## Cl$_{3}$Mg$_{3}$Sb (Pm$\bar{3}$m)
HSE results
theoretical direct band gap: 2.58 eV

## Ag$_{2}$MgSe$_{2}$ (P$\bar{3}$m1)
r²SCAN results
theoretical direct band gap: 0.72 eV